Simulation summary

Crystal & Space group & System & Functional & Remark & Result & experimental value \\
\hline
zincblende InP & - & - & mBJ & - & computed smallest direct gap 1.387 eV & band gap 1.34 eV (zinc blende, 300 K) \\
aragonite-type SrCO$_{3}$ & - & - & DFT-LDA & - & electron effective mass 1.00 electron masses & - \\
LiSiNO & Pca2$_{1}$, No. 29 & - & DFT (PBE) & - & computed band gap 5.51 eV & - \\
AlAuMn$_{6}$C$_{2}$ & P4/mmm, No. 123 & - & PET-OMat-S (machine-learned potential) & - & elastic constant C44 67.80 GPa & - \\
Cd2AsI & R3m & on the lattice of Cd2AsBr & SevenNet-l3i5+D3(BJ) (machine-learned potential) & - & elastic constant C44 0.75 GPa; Poisson's ratio (Hill average) 0.445 & - \\
CsN$_{3}$ & P4/mmm, No. 123 & - & PET-OMAD-S (machine-learned potential) & - & formation energy -0.26 eV per atom & CsN3 (I4/mcm): formation enthalpy -9.92 kJ/mol \\
AlGa$_{5}$As$_{6}$ & P-4m2, No. 115 & at a pressure of 6 GPa & MS2 & doubtful & electron effective mass 0.31 electron masses & - \\
Ni$_{2}$PtFe & Pmma, No. 51 & +2.4% uniaxial strain parallel to [100] & DFT (PBEsol) & - & longest distance from Fe to its first shell of neighbours 2.771 Å; mean transverse strain -0.747 % & - \\
Pt$_{3}$PdGeSi & Pmma, No. 51 & - & DFT (PBE) & - & density of states within about 0.4 eV of the Fermi level 0.436 states/eV per atom & - \\
C-type Sc$_{2}$O$_{3}$ & - & applied [001]–[110] shear of +1.12% & rigid-ion Morse (force field) & - & energy relative to the unstrained cell 0.473 meV/atom; shear stress 1.122 GPa & - \\
Ta$_{2}$ScYO$_{8}$ & P2, No. 3 & - & DFT (PBEsol) & doubtful: it includes the strain energy of another functional's geometry & formation energy -3.47 eV per atom & - \\
SnSi5C6 & Cm & +2.4% biaxial strain in the (001) plane & DFT (PBEsol) & - & longest distance from Si to its first shell of neighbours 1.994 Å; strain normal to the (001) plane -1.667 % & - \\
GaInSc$_{2}$O$_{6}$ & R3, No. 146 & -3% uniaxial strain parallel to [0001] & DFT (PBEsol) & - & mean transverse strain 0.787 % & - \\
AlRu$_{2}$Ti & P4/mmm, No. 123 & +3% uniaxial strain parallel to [001] & DFT (PBE) & without LO-TO splitting & highest zone-center phonon 323 cm⁻¹ & - \\
Ta$_{2}$Zn$_{2}$O$_{7}$ & C2/m, No. 12 & - & MACE-MPA-0 (machine-learned potential) & - & lowest optical phonon at the zone centre (negative if imaginary) -50.55 cm⁻¹ & - \\
LaTi$_{3}$B & Pm-3m, No. 221 & - & MACE-MPA-0 (machine-learned potential) & without LO-TO splitting & highest zone-center phonon 420 cm⁻¹ & - \\